Calculated properties

Calculations on monoclinic ordered BeZn0.5Cd0.5O2 (space group Pm, #6) (-1.5% uniaxial strain along [100]) with MACE-MPA-0 (machine-learned potential) yield a strain energy of 1.076 meV per atom and a uniaxial normal stress (compression negative) of -2.295 GPa.
With revTPSS, we obtain for Zn2SSe (space group P3m1) (+3% uniaxial strain along [11-20]) a calculated energy gap of 1.48 eV.
With GGA-PBE, we obtain for LaInSb (space group I41md) (at 1.5 GPa) a cell length a of 4.310 angstrom, a unit-cell edge length c of 19.78 angstrom, a calculated density of 6.788 g/cm^3, an average distance from each atom to its closest neighbor of 3.032 angstrom, a d_min(In–first shell) of 2.894 angstrom and a longest In–X distance (X = first-shell neighbor) of 3.013 angstrom.
With MACE-MPA-0 (machine-learned potential), we obtain for cubic CaFe2Se4 (space group Fd-3m, #227) (remark: not the ground state; without LO-TO splitting) a top zone-centre optical mode of 233 cm⁻¹.
With PET-OMat-S (machine-learned potential), we obtain for orthorhombic NaHgHBr2 (space group Pmmm, #47) (at 5 GPa) a mean atomic volume of 20.8 Å^3/atom.
With GGA-PBE, we obtain for tetragonal CdMnTe2 (space group P-4m2, #115) an effective mass of electrons of 0.66 m_e.
Calculations on tetragonal NiCu2 (space group I4/mmm, #139) (+1.6% biaxial strain in the (001) plane) with r²SCAN (remark: without LO-TO splitting) yield a top zone-centre optical mode of 255 cm⁻¹.
Calculations on orthorhombic ordered Ti0.5Zr0.5Si2 (space group Amm2, #38) (on the lattice of TiVSi4) with DFT-LDA yield an average distance from each atom to its closest neighbor of 2.445 angstrom and a Zr-site bond length averaged over the 10 nearest neighbours of 2.640 angstrom.
Calculations on hexagonal RuNi2Cu (space group P-6m2, #187) with r²SCAN yield a density of electronic states g(E) within roughly 0.2 eV on either side of the Fermi level of 1.025 states/eV per atom and a Fermi-surface average of v_F of 3.368 10⁵ m/s.
With PET-OMAD-S (machine-learned potential), we obtain for PtPd2Ni3Si3 (space group Amm2) (-1.6% biaxial strain in the (010) plane) a strain energy of 4.640 meV per atom and an average in-plane stress (tensile positive) of -3.921 GPa.
In experiments on GaP (F-43m), the Poisson's ratio is 0.31 (single crystal), the longitudinal speed of sound is 6.33 km/s and the transverse speed of sound is 3.75 km/s. In experiments on GaP (zincblende, F-43m), the Vickers hardness is 960 kgf/mm² (single crystal, microhardness, square-based pyramid). With GGA-PBE, we obtain for wurtzite gallium monophosphide an elastic stiffness constant C33 of 174.0 GPa, an elastic stiffness constant C44 of 41.75 GPa, a Voigt-Reuss-Hill Poisson ratio ν_VRH of 0.228, an empirical Vickers hardness estimate of 7.664 GPa, a v_L (polycrystal) of 5.992 km/s and an isotropic aggregate V_S of 3.557 km/s.
Calculations on rhombohedral Sc3InO6 (space group R3, #146) with mBJ yield an effective mass of electrons of 2.48 m_e.
Calculations on orthorhombic BAl6PAs6 (space group Imm2, #44) with PET-MAD-S 1.6 (machine-learned potential) yield a formation enthalpy of -0.46 eV atom⁻¹.
With GGA-PBEsol, we obtain for a sheet of VOBr (+2% biaxial strain in its plane) a magnetic moment per atom of 0.67 Bohr magnetons per atom.
With GGA-PBEsol, we obtain for orthorhombic KLaCrO4 (space group Cmmm, #65) (spins ferromagnetic) a magnetic moment per atom of 0.29 Bohr magnetons per atom.
In the lab, CoPt (phase not stated) shows a Young's modulus of 196.13 GPa (tempered after quenching, partly ordered). With EAM (force field), we obtain for Bh CoPt (space group P-6m2, #187) a Hill-averaged shear modulus G_H of 59.62 GPa, a Young's modulus (Voigt–Reuss–Hill average) of 165.3 GPa, an elastic stiffness constant C11 of 336.4 GPa, an elastic stiffness constant C12 of 225.5 GPa, an elastic stiffness constant C13 of 187.8 GPa and an elastic stiffness constant C33 of 311.6 GPa.